Crystal	Space group	System	Functional	Ionization potential (IP) [eV]
In2SbAs	P-4m2	(100) surface, 20.4 Å film	PBEsol0	5.3